DFT results

We ran TM on orthorhombic FeIr3V2 [Cmmm, orthorhombic] (remark: doubtful) and found that its total magnetic moment per atom is 0.1 μB/atom. We ran DFT-LDA on triclinic C7H7IN2O [P-1, triclinic] and found that its calculated smallest valence-to-conduction band gap at the same k-point is 1.891 eV. When orthorhombic CaCd3O4 [Cmmm, orthorhombic] is calculated with DFT-LDA (remark: doubtful: the gap is so narrow that the bands may be crossed or inverted), the calculated band gap is 0.1 eV. When InAl3N2P2 [Cmm2] (on the lattice of InAl3N2As2) is calculated with HSE, the calculated band gap is 0.0 eV. When SrRuCuZn [R3m] is calculated with HSE, the density of states within about 0.2 eV of the Fermi energy is 0.391 states/eV per atom, the VRH shear modulus G is 25.45 GPa, the E_VRH is 67.32 GPa, the C11 is 145.5 GPa, the C12 is 73.68 GPa and the C13 is 16.32 GPa. When tetragonal Ga2LiPSe2 [I-4m2, tetragonal] is calculated with GGA-PBEsol, the formation energy per atom is -0.7 eV/atom. We ran SevenNet-l3i5 (machine-learned potential) on tetragonal C4Fe4U [I4/m, tetragonal] and found that its cell volume per atom is 10 Å^3/atom. We ran r²SCAN on BaCaTa2O6 [P4/mmm] (on the lattice of BaSrTa2O6) and found that its average nearest-neighbor distance ⟨d_NN⟩ is 2.186 Å and its mean Ca-site bond distance (CN = 12) is 2.835 Å. We ran HSE on rhombohedral CoNiSi2Ti2 [R3m, rhombohedral] (+2% (0001) biaxial strain) (remark: doubtful: the average over energy may be far from the value at the Fermi level itself, and can even change the other way) and found that its density of states within about 0.2 eV of the Fermi energy is 0.531 states/eV per atom. We ran r²SCAN on tetragonal CdMnNi2 [I4/mmm, tetragonal] and found that its cell volume per atom is 13 Å^3/atom. When Cr5Ge3 [I4/mcm] is calculated with r²SCAN, the formation energy per atom is 0.2 eV/atom. We ran MACE-MPA-0 (machine-learned potential) on orthorhombic K2O4PTl [Imm2, orthorhombic] (-1.5% (001) biaxial strain) and found that its total energy per atom referenced to zero strain is 1.900 meV atom⁻¹ and its mean in-plane stress σ_∥ (positive = tensile) is -1.150 GPa. When trigonal As2O6Pd [P-31m, trigonal] (+1% (10-10) biaxial strain) is calculated with LAK, the density of states within about 0.2 eV of the Fermi energy is 0.456 states/eV per atom. We ran LAK on trigonal Au2F6Li [P321, trigonal] and found that its density of states within about 0.2 eV of the Fermi energy is 0.364 states/eV per atom. We ran GGA-PBEsol on orthorhombic As2HfTi2Zr [Cmmm, orthorhombic] and found that its cell volume per atom is 17 Å^3/atom. When cubic AgCl6FrKLa [F-43m, cubic] is calculated with SCAN, the harmonic mean of the directional hole effective masses is 0.935 m_0.